Compound, Symmetry, Case, Theory, Remark, Diffusion activation energy at constant vacancy concentration [eV]
NiAl (nickel monoaluminide), "Pm-3m, #221", "W diffusing by the vacancy mechanism, substitutional on the Al site, paired with V_Al", optB86b-vdW on r2SCAN geometries, the same calculation in r2SCAN missed its lab check, 2.17
ZrN (zirconium nitride), "Fm-3m, #225", "Co diffusing by the vacancy mechanism, substitutional on the Zr site, paired with V_Zr", optB86b-vdW on r2SCAN geometries, the same calculation in r2SCAN missed its lab check, 2.58